{"formula": "α-cristobalite SiO2(101) surface with 4.9 single silanol groups per nm²", "case": "band of the skeletal bend at C bonded to O and Ru (mixed with the skeletal bend at Ru bonded to six C and O; bend of OH bonded to Ru and Si; the 3rd highest in wavenumber of 3 such; one mode per cell) at the reacting site after the step Ru(chd)(CO)3 → Ru(chd)(CO)2* + CO (chd = 1,3-cyclohexadiene), cell area 1.6 nm²", "xc": "r2SCAN+rVV10", "remark": "not checked against measurements; the product may have lower forms; less sure, as it couples to atoms that were held", "IR intensity per cell from the dynamic dipole normal to the surface [km/mol]": 0.8}